Calculated properties

transition-state theory on ωB97M-V//r2SCAN+rVV10 gives the reaction O-H* + InCp → O-In* + CpH (InCp = (cyclopentadienyl)indium) on amorphous SiO2 surface bearing 4.1 OH groups per nm² (1.45 nm² cell, gas at 10 Pa) (remark: r2SCAN+rVV10 missed its lab check on sticking probabilities; one patch of a glass that a learned potential made; the adsorbed and transition states count from slightly different forms of the surface; the slab has a lower form) a k_B T² d ln k/dT for the reaction from the adsorbed state at 250 °C of 0.90 eV and a log10[k(250 °C)/s⁻¹] for the adsorbed precursor state reacting of 4.2.